Simulation summary

HISS run on H interstitial near the interfaces of a Hf0.5Zr0.5O2/SiO2/Si(001) gate stack, 3.1 Å into the amorphous Hf0.5Zr0.5O2 from interface 2, the first interface of SiO2 with Hf0.5Zr0.5O2, bonded to 1 O at charge +1, bonded to 2 Hf + 1 Zr at charge -1 (remark: one site in one model; shallow levels aren't counted) finished: energetically favored charge state with E_F at the VBM of silicon = 1 e, equilibrium defect charge for the Fermi level at E_C of Si = -1 e
r²SCAN run on O at an interstitial site near the interface between (001)-oriented silicon and its SiO2 overlayer in model 2, in a-SiO2, 5.7 Å from interface 2, nearest neighbours 1 O + 1 Si (q = 0) and 2 Si (q = -2) (remark: one site in one model; shallow levels aren't counted) finished: energetically favored charge state with E_F at the VBM of silicon = 0.00 e, equilibrium defect charge for the Fermi level at E_C of Si = -2 e